DFT results

adlayer of cod on Al-terminated θ-CuAl2(001), 1.46 nm² cell, cod: 1,5-cyclooctadiene
functional: rev-vdW-DF2
remark: not checked against measurements
coverage-averaged adsorption energy at 0.7/nm², per adsorbate, negative when stable: -1.29 eV
coverage-averaged adsorption energy at 2.7/nm², per adsorbate, negative when stable: -1.43 eV

CH3 adlayer on the N-terminated ε-TaN(10-11) surface, 1.12 nm² of surface per periodic cell
functional: rev-vdW-DF2
remark: not checked against measurements; at best metastable in rev-vdW-DF2; a forced packing, past saturation
coverage-averaged adsorption energy at 14.3/nm², per adsorbate, negative when stable: -0.92 eV

Si-terminated C54-TiSi2(111) with an adlayer of CO, 1.36 nm² of surface per periodic cell
functional: r2SCAN+rVV10//rev-vdW-DF2
remark: not checked against measurements; the surface itself rearranges
coverage-averaged adsorption energy at 8.8/nm², per adsorbate, negative when stable: -0.84 eV
coverage-averaged adsorption energy at 11.0/nm², per adsorbate, negative when stable: -0.75 eV
coverage-averaged adsorption energy at 13.2/nm², per adsorbate, negative when stable: -0.66 eV

CH3* on Ru(10-11), 0.93 nm² of surface per periodic cell
functional: rev-vdW-DF2
coverage-averaged adsorption energy at 1.1/nm², per adsorbate, negative when stable: -2.65 eV
coverage-averaged adsorption energy at 3.2/nm², per adsorbate, negative when stable: -2.63 eV
coverage-averaged adsorption energy at 5.4/nm², per adsorbate, negative when stable: -2.45 eV
coverage-averaged adsorption energy at 7.6/nm², per adsorbate, negative when stable: -2.28 eV
coverage-averaged adsorption energy at 8.6/nm², per adsorbate, negative when stable: -2.18 eV
coverage-averaged adsorption energy at 9.7/nm², per adsorbate, negative when stable: -2.12 eV